First-principles data

Cu$_3$EuPb$_2$Sr$_2$O$_8$ (P4/mmm, No. 123) by r2SCAN shifted to the HSE06 gap → computed onset above band gap 0.00 eV, onset of direct absorption at 10 per μm 2.14 eV, direct absorption at 589 nm 4.0 per μm, efficiency of an ideal solar cell 0.5 μm thick by direct absorption 23.4 %
Fe4OF7 (P21) by r2SCAN+U shifted to the HSE06 gap → computed onset above band gap 0.49 eV, onset of direct absorption at 10 per μm 3.05 eV, direct absorption at 589 nm 0.019 per μm, efficiency of an ideal solar cell 0.5 μm thick by direct absorption 5.1 %
C$_{16}$H$_{17}$N$_3$O$_4$ (P-1, No. 2) by r2SCAN+rVV10 shifted to the HSE06 gap → computed onset above band gap 0.00 eV, onset of direct absorption at 10 per μm 2.60 eV, direct absorption at 589 nm 0.00 per μm, efficiency of an ideal solar cell 0.5 μm thick by direct absorption 10.5 %
CaAgScTe3 (C2/m) by r2SCAN+rVV10 shifted to the HSE06 gap → computed onset above band gap 0.78 eV, onset of direct absorption at 10 per μm 2.07 eV, direct absorption at 589 nm 12 per μm, efficiency of an ideal solar cell 0.5 μm thick by direct absorption 13.3 %